Calculated properties

crystal & symmetry & system & method & remark & result & measured \\
\hline
Ti$_7$Co & Im-3m & - & GGA-PBEsol & without LO-TO splitting & highest zone-center phonon frequency 255 cm⁻¹ & - \\
CoPdSi & P4/nmm & - & GGA-PBEsol & - & formation energy -0.49 eV per atom & - \\
wurtzite aluminum antimonide & - & - & GGA-PBEsol & - & density 4.212 g/cm³; mean distance to the nearest neighbour 2.668 Å; lattice constant a 4.349 Å; lattice constant c 7.160 Å; shortest distance from Al to another atom 2.668 Å & AlSb (cubic, F-43m): density = 4.26 g/cm³ (298 K) \\
V$_3$Cr$_5$ & P4/mmm & -1% biaxial strain in the (110) plane & optB86b-vdW & - & density of states within about 0.2 eV of the Fermi level 0.624 states/eV per atom & - \\
TaCo$_2$ & Fd-3m & on the lattice of PuCo2 & GGA-PBEsol & without LO-TO splitting & highest zone-center phonon frequency 281 cm⁻¹ & - \\
Pb$_2$Mg$_2$SSe$_3$ & P4mm & at 1.5 GPa & WC & doubtful & mean electron effective mass 0.25 electron masses & - \\
CdSn$_3$O$_4$ & I4mm & at 8 GPa & OFR2 & - & computed smallest direct gap 1.075 eV & - \\
Ca$_2$Ag & Pnma & - & BLYP & doubtful: it includes the strain energy of another functional's geometry & energy relative to the I4/mcm structure 34.17 meV/atom & - \\
TiNbN & P4/nmm & - & RPA@r2SCAN & - & formation energy -1.13 eV per atom & - \\
IrGe$_4$ & P3$_1$21 & -4.5% biaxial strain in the (0001) plane & N12 & - & density of states within about 0.4 eV of the Fermi level 0.261 states/eV per atom & - \\
Hf$_5$Al & P-62m & - & PET-MAD-S 1.6 (machine-learned potential) & - & bulk modulus 92 GPa & - \\
TlRbSn$_2$O$_3$ & R-3m & - & MACE-MPA-0 (machine-learned potential) & - & formation energy -1.31 eV per atom & - \\
Mg2HfGeO6 & R3 & +3.6% uniaxial strain along [0001] & GGA-PBEsol & - & computed band gap 3.80 eV & - \\
Rb$_2$KNbO$_4$ & I-42m & - & vdW-DF2 & - & mean electron effective mass 0.61 electron masses & - \\
PbGe$_6$Se$_3$Te$_4$ & R3m & - & rev-vdW-DF2 & - & volume 26.3 Å³ per atom & - \\
Si$_7$C & Pm & at 10 GPa & HSE & - & computed band gap 0.00 eV & - \\